Simulation summary

- ordered FeSe$_{1.5}$S$_{0.5}$ (Pm, no. 6): r²SCAN+rVV10 density 6.78 g/cm³, energy above competing phases 22 meV/atom, cohesive energy 3.88 eV/atom
- Ba5PtAs3 (P63/mcm): r²SCAN density 5.78 g/cm³, energy above competing phases 118 meV/atom, cohesive energy 3.86 eV/atom, states at Fermi level 0.61 per eV per atom